DFT results

Formula	Space group	Case	Theory	Maximum change in position of a host atom [Å]
HfZrSe₃Te	Pm, no. 6	neutral Hfᵢ defect, 24 atoms/cell	r2SCAN+D3(BJ)	0.174